First-principles data

At the r2SCAN+D3(BJ) level, K₂CaTa₂O₇ (I4/mmm) shows an electron effective mass of 0.46 m_0. At the GGA-PBEsol level, ordered CsLiCdTe₀.₅Se₁.₅ (C2) shows an electron effective mass of 0.18 m_0. At the r²SCAN level, Cd3Mg3S4Te2 (P3m1) shows an electron effective mass of 0.20 m_0. According to WC, SnSi₅ (I4̄m2) (remark: doubtful: the gap is so narrow that the bands may be inverted) has an electron effective mass of 0.28 m_0.